First-principles data

Crystal, System, Method, Remark, Result
reaction Mo(C6H6)2* → Mo(cyclo[CCHCHCHCHCH])(C6H6)* + H* on Mo(110) precovered with 11.4 O per nm², surface cell area 1.75 nm², harmonic transition-state theory on RPBE//rev-vdW-DF2, "the layer has a lower arrangement that the search missed; the barrier may be too high, as the path starts above the reactants' lowest state; the layer rearranges into a higher form than its reference, and a lower one may exist", "log10 γ (reaction probability per gas-phase collision with the surface, no blocking by the layer, 300 °C) -14.4"
N2H4* dissociation to NH2NH* + H* on O/Ru(0001) with 11.8 O atoms/nm², surface cell area 1.02 nm², harmonic transition-state theory on RPBE//rev-vdW-DF2, any barrier to entering the layer is left out, "log10 γ (reaction probability per gas-phase collision with the surface, no blocking by the layer, 300 °C) -11.0"
reaction AlH2(Me-amd)* → AlH(Me-amd)* + H* on Ir(111), "Me-amd: N,N'-dimethylacetamidinate", harmonic transition-state theory on RPBE//rev-vdW-DF2, -, log10 of the reactive sticking coefficient at 300 °C 0.0
the reaction NH3* → NH2* + H* on Rh(111) precovered with 1.3 acac per nm², "1.57 nm² cell, acac: acetylacetonate", harmonic transition-state theory on r²SCAN+rVV10//rev-vdW-DF2, the same calculation in rev-vdW-DF2 missed its lab check on clean surfaces' barriers; any barrier to entering the layer is left out; the slab's lower magnetic state isn't used, "log10 γ (reaction probability per gas-phase collision with the surface, no blocking by the layer, 300 °C) -2.2"
reaction Al(CH3CH(CH2)CH3)3* → Al(CH3CH(CH2)CH3)2* + CH3CH(CH2)CH3* on Al-terminated θ-CuAl2(001) precovered with 15.9 Al per nm², surface cell area 1.83 nm², harmonic transition-state theory on rev-vdW-DF2, "this method missed its lab check on clean surfaces' barriers; the surface itself rearranges; no saddle was found on the path; may be too fast, as any rise to the separated fragments isn't counted", log10 of the reactive sticking coefficient at 300 °C 0.0
H loss from SiH4* to form SiH3* and H* on the Si-terminated (111) facet of C54-type TiSi2 already bearing 8.8 Br adatoms per nm², surface cell area 1.36 nm², harmonic transition-state theory on RPBE//rev-vdW-DF2, "the layer has a lower arrangement that the search missed; the barrier may be too high, as the path starts above the reactants' lowest state; the surface itself rearranges; counts from the reactant's rearranged layer; the top may be too high, as its layer is in a higher form than the reactant's; the search may have missed a lower arrangement of the layer; may include a further rebuilding of the surface; the layer is metastable", "log10 γ (reaction probability per gas-phase collision with the surface, no blocking by the layer, 300 °C) -23.4"
bond scission in SiH3Br* yielding SiH3* + Br* on hexagonal MoSi2(10-11) terminated by Si atoms, -, harmonic transition-state theory on RPBE//rev-vdW-DF2, the saddle is mainly another motion than the bond's breaking; further bonds break past the saddle, log10 of the reactive sticking coefficient at 300 °C -8.0